Calculated properties

Crystal & Space group & Functional & Remark & Energy relative to the R-3m structure [meV/atom] \\
\hline
zinc blende MgO & - & r2SCAN meta-GGA & doubtful: it includes the strain energy of another functional's geometry & 86.26 \\
Mg3ZnO4 & Pm-3m & r2SCAN meta-GGA & doubtful: it includes the strain energy of another functional's geometry & -2.72 \\